First-principles data

Ca₂Pt₂Ga in P1̄, No. 2, Al substituting for Ga (AlGa), 1 out of 6 by BEEF-vdW => density of states within about 0.4 eV of the Fermi level 0.363 states/eV per atom
Pd₂CuAl₄ in P4/mmm, No. 123 by LDA => density of states within about 0.4 eV of the Fermi level 0.301 states/eV per atom
Mg5Au6Ga in Immm by r2SCAN => density of states within about 0.4 eV of the Fermi level 0.264 states/eV per atom
NbWMo₂Se₈ in Imm2, No. 44, neutral vacant Se site (VSe) (site 3 of 4), supercell of 24 atoms by HSE06 => density of states within about 0.4 eV of the Fermi level 0.226 states/eV per atom
D019 MoCo3 in P63/mmc, Sb substituting for Co, 1 in 18 by BLYP => density of states within about 0.4 eV of the Fermi level 1.102 states/eV per atom, spin polarisation near the Fermi level 0.13 %, net spin moment of the cell 1.465 μB, largest spin moment on one atom 0.213 μB
Ca₅Au₂ in C2/c, No. 15 by r2SCAN+D3(BJ)-ATM => density of states within about 0.4 eV of the Fermi level 0.777 states/eV per atom
CaCu3S3 in R-3 by LDA => density of states within about 0.4 eV of the Fermi level 0.586 states/eV per atom
Hf₂TlC in P6₃/mmc, No. 194 by HSE06 (remark: doubtful) => density of states within about 0.4 eV of the Fermi level 0.202 states/eV per atom
Zr₂AlC in Cmcm, No. 63 by r2SCAN => density of states within about 0.4 eV of the Fermi level 0.351 states/eV per atom
La₃Ru₂Sn₇ in P2/m, No. 10, Pb substituting for Sn (PbSn) (site 3 of 4), 1 out of 14 by HSE06 => density of states within about 0.4 eV of the Fermi level 0.488 states/eV per atom
TiVCSi in Pmm2, No. 25 by PBEsol => density of states within about 0.4 eV of the Fermi level 0.647 states/eV per atom
NiAlSn in F-43m, neutral Sn vacancy, 24-atom cell by SCAN+rVV10 => density of states within about 0.4 eV of the Fermi level 0.389 states/eV per atom